DFT results

* Rh2Zn4GeSi [P-6m2], (11-20) surface, 10.2 Å film: optB88-vdW E_vac − E_F 4.91 eV
* FeIr2Pt, (100) surface slab, about 8 Å thick, with Ru for the outermost Fe: MS-B86bl (remark: doubtful) E_vac − E_F 5.31 eV
* RuCo2Cu(100) [No. 119], 5.3 Å film: HSE06 E_vac − E_F 4.36 eV
* PtAuCuIn(100) [No. 119], 9.9 Å film: LDA E_vac − E_F 4.73 eV